DFT results

compound, space group, theory, volume [Å³/atom]
MnFePd₆, P4/mmm, DFT (PBE), 14.9